Computed values

Q: What does r²SCAN give for Ru6MnSi5 (Cmmm)?
A: The magnetization M is 0.0 Bohr magnetons per atom.

Task: estimate the r²SCAN result for Fe14CoSi (Cmmm).
Answer: magnetization M 2.4 Bohr magnetons per atom

Task: estimate the r²SCAN result for In9Au4Y11 (Cmmm).
Answer: magnetization M 0.0 Bohr magnetons per atom

Q: What does r²SCAN give for Ca7MnN6 (Pbcn)?
A: The magnetization M is 0.0 Bohr magnetons per atom.